DFT results

DFT (LDA) gives a neutral Cd vacancy in CdZnO2 (space group Pmm2) (under +1% of biaxial strain in the (100) plane (on the ordered crystal's own axes), 32-atom cell) a total magnetization of the cell of 1.915 μ_B and a largest on-site spin moment of 0.300 μ_B.
DFT-HSE06 gives a neutral Va_Nb center (next to 4 C and 2 O) in C1 Nb2 O1 (space group Imm2) (calculated in a cell of 36 atoms) (remark: doubtful) a total magnetization of the cell of 0.250 μ_B and a largest on-site spin moment of 0.053 μ_B.
DFT-PBE gives an O_N center in F1 Li4 N1 (space group I41/a) (on 1 of 8 sublattice sites) (remark: doubtful) a total magnetization of the cell of 0.246 μ_B and a largest on-site spin moment of 0.002 μ_B.
DFT-PBEsol predicts that a Ga_Zn center in K4 P2 Zn1 (space group R-3m) (+3% biaxial strain in the (0001) plane (indexed on the ordered cell), 1 in 4) (remark: doubtful) has a total magnetization of the cell of 0.253 μ_B and a largest on-site spin moment of 0.009 μ_B.
SCAN gives P substituting for Si (site 6 of 9) in GeSi3 (space group P3m1) (2.78% P) (remark: doubtful: the moment doesn't fit the electron count, so bands are partly filled on this k-mesh) a total magnetization of the cell of 0.756 μ_B and a largest on-site spin moment of 0.036 μ_B.
DFT (LDA) predicts that an In_Pd center in Ni1 Pd1 (space group R-3m) (dopant: In, 6.25%) (remark: doubtful) has a total magnetization of the cell of 13.89 μ_B.
revPBE+D3 gives As substituting for S in In2Ga2SSe3 (space group P3m1) (1 in 4) (remark: doubtful) a total magnetization of the cell of 0.334 μ_B and a largest on-site spin moment of 0.031 μ_B.
DFT-PBEsol gives a neutral N_i center in ordered Sc0.4In0.4Ga0.2N (space group Cm) (calculated in a cell of 30 atoms) a total magnetization of the cell of 1 μ_B and a largest on-site spin moment of 0.157 μ_B.
PBE+D3(BJ) predicts that a neutral Va_In center (site 1 of 2) in Ga2 In1 N3 (space group P3m1) (calculated in a cell of 36 atoms) (remark: doubtful: the moment doesn't fit the electron count, so bands are partly filled on this k-mesh) has a total magnetization of the cell of 2.75 μ_B and a largest on-site spin moment of 0.846 μ_B.
BLYP gives a neutral Li interstitial in NaLiNb2O6 (space group R3) (40-atom cell) (remark: doubtful) a total magnetization of the cell of 0.068 μ_B and a largest on-site spin moment of 0.006 μ_B.
DFT-PBEsol gives a Sn_Ta center (site 1 of 2) in Ag1 Li1 O6 Ta2 (space group R3) (on 1 of 8 sublattice sites) (remark: doubtful) a total magnetization of the cell of 1 μ_B.
WC gives a neutral Al_i center in ordered In0.8Al0.2P0.2As0.8 (space group Cm) (calculated in a cell of 30 atoms) (remark: doubtful) a total magnetization of the cell of 0.458 μ_B and a largest on-site spin moment of 0.065 μ_B.
DFT-PBEsol predicts that a neutral Ti_Nb center in Co4 Nb1 Ti1 (space group F-43m) (calculated in a cell of 24 atoms) (remark: doubtful) has a total magnetization of the cell of 3.416 μ_B.
r2SCAN+rVV10 gives Bi2V2O7Cl (space group P1) (far pair) a total magnetization of the cell of 2 μ_B and a largest on-site spin moment of 0.697 μ_B.
DFT-r2SCAN gives a Ta_Mo center in Ca1 Mo1 O4 (space group I41/a) (dopant: Ta, 25%) a total magnetization of the cell of 1 μ_B and a largest on-site spin moment of 0.131 μ_B.
DFT-PBEsol predicts that a neutral Va_P center (site 3 of 4) in Al1 As2 Ga5 P4 (space group P3m1) (calculated in a cell of 36 atoms) (remark: doubtful) has a total magnetization of the cell of 0.250 μ_B and a largest on-site spin moment of 0.028 μ_B.
MS2 gives a neutral Va_Al center (site 1 of 3) in ordered In0.5Al0.5N (space group P3m1) (calculated in a cell of 36 atoms) (remark: doubtful: the moment doesn't fit the electron count, so bands are partly filled on this k-mesh) a total magnetization of the cell of 2.699 μ_B and a largest on-site spin moment of 0.232 μ_B.
mBJ predicts that a Cl_O center in rock-salt SrO (space group Fm-3m) (on 1 of 16 sublattice sites) (remark: doubtful: the moment doesn't fit the electron count, so bands are partly filled on this k-mesh) has a total magnetization of the cell of 0.778 μ_B and a largest on-site spin moment of 0.030 μ_B.
DFT-PBEsol gives a neutral Cu interstitial in HfTiO4 (space group Pmc21) (24-atom cell) (remark: doubtful: the moment doesn't fit the electron count, so bands are partly filled on this k-mesh) a total magnetization of the cell of 0.778 μ_B and a largest on-site spin moment of 0.132 μ_B.
PBE+D3(BJ) gives an In_Sn center (site 2 of 2) in S1 Se5 Sn2 Zr1 (space group P3m1) (on 1 of 8 sublattice sites) (remark: doubtful) a total magnetization of the cell of 0.209 μ_B and a largest on-site spin moment of 0.022 μ_B.
DFT-r2SCAN predicts that As substituting for Se in Sn2S3Se (space group Imm2) (1 in 4) (remark: doubtful) has a total magnetization of the cell of 0.331 μ_B and a largest on-site spin moment of 0.091 μ_B.
DFT-PBEsol predicts that an Y_Zr center (site 2 of 2) in ordered Hf0.25Zr0.75O2 (space group I-42m) (dopant: Y, 16.7%) (remark: doubtful) has a total magnetization of the cell of 0.344 μ_B and a largest on-site spin moment of 0.045 μ_B.
DFT-PBEsol predicts that a neutral Va_Al center in kalsilite (KAlSiO4) (space group P63) (calculated in a cell of 42 atoms) has a total magnetization of the cell of 3 μ_B and a largest on-site spin moment of 0.457 μ_B.
revPBE+D3(BJ) predicts that a Te_I center in wurtzite LiI (on 1 of 18 sublattice sites) has a total magnetization of the cell of 1 μ_B and a largest on-site spin moment of 0.903 μ_B.
DFT-PBEsol predicts that a neutral Va_Mg center in sellaite (MgF2) (calculated in a cell of 24 atoms) (remark: doubtful) has a total magnetization of the cell of 2 μ_B and a largest on-site spin moment of 0.390 μ_B.
DFT-PBEsol gives a neutral C_N center in Ba1 C1 Cl1 N1 S1 (space group P21/m) (calculated in a cell of 30 atoms) a total magnetization of the cell of 1 μ_B and a largest on-site spin moment of 0.198 μ_B.
DFT (LDA) predicts that a neutral Va_In center (site 4 of 4) in As2 Ga1 In2 Sb1 (space group P3m1) (calculated in a cell of 36 atoms) (remark: doubtful) has a total magnetization of the cell of 0.000 μ_B and a largest on-site spin moment of 0.000 μ_B.
DFT (LDA) gives a neutral Cs_i center in Cl6 Cs2 Ge1 (space group Fm-3m) (calculated in a cell of 36 atoms) (remark: doubtful) a total magnetization of the cell of 0.000 μ_B and a largest on-site spin moment of 0.000 μ_B.
DFT-HSE06 predicts that Ta substituting for Zr in cubic CoZrF6 (space group Fm-3m) (1 in 4) has a total magnetization of the cell of 11 μ_B and a largest on-site spin moment of 2.628 μ_B.
DFT-PBEsol predicts that a neutral Va_Ga center in Al1 Ga1 Mg1 O4 (space group Imma) (calculated in a cell of 28 atoms) has a total magnetization of the cell of 3 μ_B and a largest on-site spin moment of 0.368 μ_B.
DFT-PBE predicts that a neutral Va_Pb center in Pb1 Si6 Sn1 (space group R3m) (calculated in a cell of 32 atoms) (remark: doubtful) has a total magnetization of the cell of 0.363 μ_B and a largest on-site spin moment of 0.013 μ_B.
DFT-PBE predicts that a neutral Va_P center in Al3 As2 P1 (space group P3m1) (calculated in a cell of 54 atoms) (remark: doubtful) has a total magnetization of the cell of 0.500 μ_B and a largest on-site spin moment of 0.030 μ_B.